At the PET-OMat-S (machine-learned potential) level, As₅Co₃La₃Ni₃P [P2, No. 3] (widely separated impurity pair) shows an energy of the pair relative to the two isolated defects of 0.121 eV.